Calculated properties

the reaction Mo(CH2CHCHCH2)3(g) + 8 O3(g) → Mo(s) + 12 CO2(g) + 9 H2(g) was studied in ωB97M(2) with measured sublimation enthalpies (remark: the same calculation in ωB97M-V missed its lab check), where its enthalpy of reaction at 298 K equals -66.29 eV.
the reaction Ru(cod)(CO)3(g) + 22 O3(g) → Ru(s) + 8 CO2(g) + 3 CO(g) + 22 O2(g) + 6 H2O(g) (cod: 1,5-cyclooctadiene) was studied in ωB97M(2) with measured sublimation enthalpies (remark: the same calculation in ωB97M-V missed its lab check), where its enthalpy of reaction at 298 K equals -86.63 eV.